Q: What does HISS give for a single Si vacancy in the near-interface region of Si3N4 on (111)-oriented Si (0.7 Å into the Si from interface 1, at a site bonded to 1 N + 3 Si) (remark: one site in one model; a nearby site is lower; a lower state of another sort isn't counted; the defect moves or rebonds away from this site; includes a wider rearrangement of the stack; the same calculation in HSE06 missed its lab check)?
A: The effective Hubbard correlation energy U of the defect at charge +1 is 0.21 eV and the effective Hubbard correlation energy U of the defect at charge 0 is 0.23 eV.

Task: estimate the TASK result for near-interface O interstitial in the o-HfO2(100)/a-SiO2 stack (0.5 Å into the amorphous SiO2 from interface 1, bonded to 1 Hf + 1 O at charge +1, bonded to 1 Hf + 1 Si at charge -2) (remark: one site in one model; the same calculation in HSE06 missed its lab check).
Answer: effective Hubbard correlation energy U of the defect at charge 0 0.37 eV and effective Hubbard correlation energy U of the defect at charge -1 -1.14 eV

Q: What does HISS give for a Si vacancy near the SiO2/Si0.75Ge0.25(110) interface (Si0.75Ge0.25 strained to Si) (8.7 Å into the Si0.75Ge0.25 from interface 1, at a site bonded to 3 Ge + 1 Si) (remark: one site in one model; the same calculation in HSE06 missed its lab check)?
A: The effective Hubbard correlation energy U of the defect at charge -1 is 0.40 eV and the effective Hubbard correlation energy U of the defect at charge -2 is 0.25 eV.

Q: What does TASK give for N on O's site near the interface of amorphous HfO2 on amorphous In3GaZn2O8 (0.5 Å into the amorphous In3GaZn2O8 from interface 1, at a site bonded to 1 Ga + 1 Hf + 1 Zn) (remark: one site in one model; includes a wider rearrangement of the stack; not converged with the cell's size; its depth differs with its charge; the same calculation in HSE06 missed its lab check)?
A: The effective Hubbard correlation energy U of the defect at charge +4 is -1.00 eV and the effective Hubbard correlation energy U of the defect at charge +3 is 1.38 eV.

Task: estimate the TASK result for an N vacancy near the interface of Si3N4 on the polar faces of GaN (0.8 Å into the GaN from interface 2, the N face, (000-1), of GaN against Si3N4, at a site bonded to 3 Ga + 1 Si) (remark: one site in one model; not converged with the cell's size; the same calculation in HSE06 missed its lab check).
Answer: effective Hubbard correlation energy U of the defect at charge 0 -0.57 eV, effective Hubbard correlation energy U of the defect at charge -1 1.02 eV and effective Hubbard correlation energy U of the defect at charge -2 0.17 eV

Q: What does r2SCAN meta-GGA give for H interstitial adjacent to the In-terminated InP(001)/HfO2 interface (6.2 Å into the InP from interface 2, the lower cation-terminated (001) face of InP against HfO2, bonded to 1 P at charge +1, bonded to 1 In at charge -1) (remark: one site in one model; its depth differs with its charge; the same calculation in HSE06 missed its lab check)?
A: The effective Hubbard correlation energy U of the defect at charge 0 is -0.68 eV.

Task: estimate the TASK result for interstitial H near the interface of HfO2 on Ge(001) (1.2 Å into the Ge from interface 2, the lower (001) face of Ge against HfO2, bonded to 1 O at charge +1, bonded to 1 O at charge -1) (remark: one site in one model; includes a wider rearrangement of the stack; the H stays a proton, with its electrons on the stack's own atoms; its depth differs with its charge; the same calculation in HSE06 missed its lab check).
Answer: effective Hubbard correlation energy U of the defect at charge 0 0.10 eV

Task: estimate the TASK result for interstitial O near the interface of amorphous SiO2 on amorphous InGaZnO4 (5.7 Å into the amorphous InGaZnO4 from interface 1, bonded to 1 In + 1 O + 1 Zn at charge +2, bonded to 2 Ga + 1 In + 1 Zn at charge -2) (remark: one site in one model; the defect moves or rebonds away from this site; its depth differs with its charge; the same calculation in HSE06 missed its lab check).
Answer: effective Hubbard correlation energy U of the defect at charge 0 0.87 eV

Q: What does HISS give for P vacancy (V_P) near the heterojunction of pseudomorphic In0.5Ga0.5P with GaAs(001) (3.5 Å into the In0.5Ga0.5P from interface 1, at a site bonded to 2 Ga + 2 In) (remark: one site in one model; includes a wider rearrangement of the stack; the same calculation in HSE06 missed its lab check)?
A: The effective Hubbard correlation energy U of the defect at charge -1 is 0.34 eV.

Q: What does r2SCAN meta-GGA give for an O vacancy in the near-interface region of SiO2 on polar-face Al0.25Ga0.75N (1.4 Å into the amorphous SiO2 from interface 2, the N face, (000-1), of Al0.25Ga0.75N against SiO2, at a site bonded to 2 Si) (remark: one site in one model; not converged with the cell's size; the same calculation in HSE06 missed its lab check)?
A: The effective Hubbard correlation energy U of the defect at charge +1 is -1.08 eV.

Task: estimate the HSE06 hybrid DFT result for a Si vacancy near the interface of Hf0.5Zr0.5O2/SiO2 on Si(001) (7.2 Å into the Si from interface 1, the upper (001) face of Si against SiO2, at a site bonded to 4 Si) (remark: one site in one model; a nearby site is lower; a lower state of another sort isn't counted; the defect moves or rebonds away from this site; this method missed its lab check).
Answer: effective Hubbard correlation energy U of the defect at charge 0 0.28 eV and effective Hubbard correlation energy U of the defect at charge -1 0.42 eV

Q: What does r2SCAN meta-GGA give for an Al vacancy near the heterointerface of Al0.25Ga0.75N grown pseudomorphically on GaN(0001) (6.1 Å into the Al0.25Ga0.75N from interface 2, the N face, (000-1), of GaN against Al0.25Ga0.75N, at a site bonded to 4 N) (remark: one site in one model; not converged with the cell's size; the same calculation in HSE06 missed its lab check)?
A: The effective Hubbard correlation energy U of the defect at charge -2 is 0.30 eV.

Task: estimate the HSE06 hybrid DFT result for an O vacancy near the interface of Si4O5N2 on Si(001) (4.7 Å into the amorphous Si4O5N2 from interface 1, at a site bonded to 2 Si) (remark: one site in one model; the defect moves or rebonds away from this site; its rebonding leaves an atom further out short of a bond; not converged with the cell's size; this method missed its lab check).
Answer: effective Hubbard correlation energy U of the defect at charge +1 0.77 eV

Q: What does HSE06 (relaxed in HSE06) give for O_i defect in amorphous In-Zn oxide, cation ratio In:Zn = 1:3 (at a site where it rests at charge 0 as a peroxide ion, with O bonded to Zn at 2.01 Å, Zn at 2.09 Å, In at 2.21 Å, and O bonded to Zn at 1.97 Å, In at 2.15 Å) (remark: a learned potential made the glass; not checked against measurements, and a related check on crystals missed; one site in one model)?
A: The effective two-electron correlation energy (U_eff) is -0.87 eV.

Q: What does HISS give for interstitial C near the interface of amorphous HfO2 on amorphous InGaZn4O7 (1.1 Å into the amorphous InGaZn4O7 from interface 2, bonded to 3 O at charge +4, bonded to 1 In + 2 O at charge 0) (remark: one site in one model; not converged with the cell's size; an unsure charge correction; its depth differs with its charge; the same calculation in HSE06 missed its lab check)?
A: The effective Hubbard correlation energy U of the defect at charge +3 is -2.34 eV.

Q: What does r2SCAN meta-GGA give for interstitial O near the interface of amorphous HfO2 on amorphous InGaZnO4 (0.7 Å into the amorphous InGaZnO4 from interface 2, bonded to 1 Hf + 1 In + 1 O at charge +1, bonded to 2 Hf + 1 In at charge -2) (remark: one site in one model; the same calculation in HSE06 missed its lab check)?
A: The effective Hubbard correlation energy U of the defect at charge 0 is 1.05 eV.